Q: What does HSE06 give for the point defect Ga_Al in AlAs4In3 (No. 215) (atomically ordered alloy, each species in equilibrium with its pure elemental phase) (remark: not checked against measurements)?
A: The formation energy with Fermi level in mid gap is 0.37 eV, the most stable charge with Fermi level in mid gap is 0.00 e and the formation energy with Fermi level at valence band top (charge 0) is 0.37 eV.

Task: estimate the rev-vdW-DF2 with HSE06 band edges result for the point defect Ba_W in 2H-S2W (atoms exchanged with reservoirs of the pure elements) (remark: not converged with the cell's size; not checked against measurements).
Answer: formation energy with Fermi level in mid gap 5.02 eV and most stable charge with Fermi level in mid gap -1 e

Q: What does rev-vdW-DF2 with HSE06 band edges give for the point defect Mn_Ge in zincblende GeSi (atoms exchanged with reservoirs of the pure elements) (remark: not checked against measurements)?
A: The formation energy with Fermi level in mid gap is 1.91 eV and the most stable charge with Fermi level in mid gap is 0.00 e.

Q: What does r2SCAN+rVV10 with HSE06 band edges give for the point defect O_As in zincblende AsIn (No. 216) (atoms exchanged with reservoirs of the pure elements) (remark: not checked against measurements)?
A: The formation energy with Fermi level in mid gap is -0.92 eV and the most stable charge with Fermi level in mid gap is 1 e.

Q: What does rev-vdW-DF2 with HSE06 band edges give for Li on Si's site in 4H-SiC (P63mc) (on the 2a site with 4 C neighbours at a mean 1.88 Å, with the pure elements as reservoirs) (remark: not checked against measurements)?
A: The formation energy with Fermi level in mid gap is 5.13 eV and the most stable charge with Fermi level in mid gap is -1 e.

Q: What does r2SCAN with HSE06 band edges give for the point defect N_O in tetragonal BaO3Ti (at the 2c position, 2 × Ti at ⟨d⟩ = 1.99 Å, Δμ = 0 for every species exchanged, relative to its elemental phase) (remark: the perfect host is probably unstable at 0 K; not checked against measurements)?
A: The formation energy with Fermi level in mid gap is 5.00 eV and the most stable charge with Fermi level in mid gap is -1 e.

Q: What does r2SCAN+rVV10 with HSE06 band edges give for the point defect In_Hf in CdI2-type HfS2 (atoms exchanged with reservoirs of the pure elements) (remark: not checked against measurements)?
A: The formation energy with Fermi level in mid gap is 4.15 eV and the most stable charge with Fermi level in mid gap is -1 e.

Q: What does HSE06 give for the point defect Cu_Ta in N5Ta3 (No. 63) (8f position, 6-fold N coordination at mean distance 2.09 Å, μ_i set to the elemental phases) (remark: a hybrid suits this metal reservoir poorly; not checked against measurements)?
A: The formation energy with Fermi level in mid gap is 7.43 eV, the most stable charge with Fermi level in mid gap is 1 e, the formation energy with Fermi level at valence band top (charge +2) is 5.42 eV, the formation energy with Fermi level at valence band top (charge +1) is 6.29 eV, the formation energy with Fermi level at valence band top (charge -3) is 11.74 eV and the formation energy with Fermi level at valence band top (charge -4) is 13.98 eV.

Q: What does r2SCAN with HSE06 band edges give for the point defect N_i in O6Pb2TiZr (No. 160) (atoms exchanged with reservoirs of the pure elements) (remark: a lower state may be missing; not checked against measurements)?
A: The formation energy with Fermi level in mid gap is 3.52 eV and the most stable charge with Fermi level in mid gap is -1 e.

Q: What does rev-vdW-DF2 with HSE06 band edges give for the point defect Mg_B in h-BN (atoms exchanged with reservoirs of the pure elements) (remark: not converged with the cell's size; not checked against measurements)?
A: The formation energy with Fermi level in mid gap is 5.01 eV and the most stable charge with Fermi level in mid gap is -1 e.

Q: What does r2SCAN with HSE06 band edges give for the point defect C_Al in Al7N8Sc (No. 8) (ordered alloy, Wyckoff position 2a, coordinated by 4 N at an average distance of 1.91 Å, chemical potentials referenced to the elemental phases) (remark: not checked against measurements)?
A: The formation energy with Fermi level in mid gap is 6.61 eV and the most stable charge with Fermi level in mid gap is 1 e.

Task: estimate the r2SCAN with HSE06 band edges result for Gd on Ga's site in CuAu-ordered GaAlAs2 (P-4m2) (an ordered alloy, with the pure elements as reservoirs) (remark: the guest's 4f shell is frozen; not checked against measurements).
Answer: formation energy with Fermi level in mid gap -0.49 eV and most stable charge with Fermi level in mid gap 0.00 e